When MoFe₃Au₃ZnSn (P4mm) is calculated with r²SCAN (remark: the magnetic order is undecided), the site magnetic moment (max.) is 2.90 μ_B and the absolute value of the spin polarization at EF is 21 %. We ran r²SCAN on Y₆Mn₃Ni₇Ga₂ (C2/m) and found that its site magnetic moment (max.) is 3.48 μ_B, its magnetization is 0.00 T, its absolute value of the spin polarization at EF is 0.00 % and its energy gain of the FM state over the most stable alternative spin configuration is -129 meV per magnetic atom. When molybdenum pentafluoride (MoF₅) (C2/m) is calculated with r²SCAN+U+rVV10, the formation energy per atom is -2.56 eV per atom. As measured, MoF5 (monoclinic, C2/m) has a formation enthalpy of -1387.4 kJ/mol (298 K). We ran r²SCAN on TiFeGe (Pnma) and found that its site magnetic moment (max.) is 2.49 μ_B, its magnetization is 0.55 T, its absolute value of the spin polarization at EF is 44 % and its energy gain of the FM state over the most stable alternative spin configuration is 44 meV per magnetic atom. When Rh2Sn6Ge (P-3m1) (no spin) is calculated with r²SCAN, the density is 7.58 g/cm³, the cohesive energy (E_coh) is 4.04 eV per atom and the Fermi-level density of states is 0.327 per eV per atom. When arsenic telluride (As₂Te₃) (P2₁/c) is calculated with evGW0 from r²SCAN, the Eg^dir (evGW₀) is 1.41 eV. In the lab, it shows a band gap of 1.0 eV. When Ba₂MgAlN₃ (C2/c) is calculated with r²SCAN, the theoretical lowest direct bandgap is 0.66 eV. We ran r²SCAN+rVV10 on BiSc₃Te₆ (P2₁/m) and found that its formation energy per atom is -1.12 eV per atom. We ran r²SCAN+rVV10 on a Na₄MgWO₆(101̄) slab (C2) and found that its VBM depth below vacuum is 4.17 eV. We ran r²SCAN+rVV10 on Mn₂Nb₉S₆ (P6̄2m) and found that its magnetic moment is 0.00 Bohr magnetons per atom. When Ca₃Ti₃Cu₄ (Imma) is calculated with r²SCAN, the magnetic moment is 0.00 Bohr magnetons per atom. We ran r²SCAN on a Zr₃O(0001) slab (P3̄1m) and found that its vacuum work function is 3.73 eV.